lithiophilite (LiMnPO4), element: Li, share: 35
functional: HSE06
mean voltage for removing all the Li, by HSE06 with that share of exact exchange: 3.93 V